First-principles data

1. Cu adatom on a freestanding 2H-MoSe₂ monolayer: HSE06 (remark: not checked against measurements) formation energy when neutral (from fcc Cu) 2.22 eV
2. In_Mo in free-standing monolayer 2H-MoS₂: HSE06 (remark: a lower bound, as the guest's own compounds aren't counted; not checked against measurements) formation energy when neutral (Mo-rich, with In from solid In) 5.67 eV, formation energy when neutral (S-rich, with In from solid In) 2.74 eV
3. B_S in free-standing monolayer 2H-WS₂: rev-vdW-DF2 (remark: a lower bound, as the guest's own compounds aren't counted; not checked against measurements) formation energy when neutral (W-rich, with B from α-B) 2.85 eV, formation energy when neutral (S-rich, with B from α-B) 4.09 eV
4. C on Se's site in free-standing monolayer WSe2 (2H) under 2% biaxial compression: r²SCAN+rVV10 (remark: a lower bound, as the guest's own compounds aren't counted; not checked against measurements) formation energy when neutral (W-rich, with C from graphite) 2.22 eV, formation energy when neutral (Se-rich, with C from graphite) 3.01 eV
5. an adatom of Au on free-standing monolayer h-BN: HSE06 (remark: not checked against measurements) formation energy when neutral (from fcc Au) 2.87 eV
6. CH_S in free-standing monolayer 1T-SnS₂: r²SCAN+rVV10 (remark: a lower bound, as the guest's own compounds aren't counted; not checked against measurements) formation energy when neutral (Sn-rich, with C from graphite and H from H2 gas) 2.72 eV, formation energy when neutral (S-rich, with C from graphite and H from H2 gas) 3.41 eV
7. Ga-for-In substitution in a freestanding monolayer of InSe: r²SCAN+rVV10 (remark: not checked against measurements) formation energy when neutral (from solid Ga and solid In) 0.03 eV
8. Sn on Ga's site in free-standing monolayer GaS: r²SCAN+rVV10 (remark: not checked against measurements) formation energy when neutral (from α-Sn and solid Ga) 2.06 eV
9. Ge_Se in free-standing monolayer 1T-PtSe₂: HSE06 (remark: a hybrid suits the metal reservoir poorly; not checked against measurements) formation energy when neutral (from diamond-structure Ge and solid Se) 1.28 eV
10. V_Te point defect in a suspended 2H-MoTe₂ monolayer: r²SCAN+rVV10 (remark: not checked against measurements) formation energy when neutral (from solid Te) 2.59 eV, formation energy when neutral (Mo-rich) 2.26 eV, formation energy when neutral (Te-rich) 2.59 eV
11. Te_int inside the layer in free-standing GaTe monolayer: r²SCAN+rVV10 (remark: the same atoms are lower as another defect; not checked against measurements) formation energy when neutral (from solid Te) 1.45 eV, formation energy when neutral (Ga-rich) 2.17 eV, formation energy when neutral (Te-rich) 1.45 eV
12. fluorine adatom on a single layer of GaSe in vacuum, with no substrate: r²SCAN+rVV10 (remark: the same atoms are lower as another defect; not checked against measurements) formation energy when neutral (from F2 gas) -1.51 eV
13. Te on Se's site in free-standing monolayer PdSe2 (pentagonal): rev-vdW-DF2 (remark: not checked against measurements) formation energy when neutral (from solid Te and solid Se) 0.11 eV
14. C_Se in free-standing monolayer 1T-HfSe₂: rev-vdW-DF2 (remark: depends on the cell's size; a carrier spreads over the cell; not checked against measurements) formation energy when neutral (from graphite and solid Se) 3.70 eV
15. lone S adatom on free-standing Cairo-pentagonal monolayer PdS₂: HSE06 (remark: a hybrid suits the metal reservoir poorly; not checked against measurements) formation energy when neutral (from α-S) 0.85 eV, formation energy when neutral (S-rich) 0.85 eV, formation energy when neutral (Pd-rich) 1.49 eV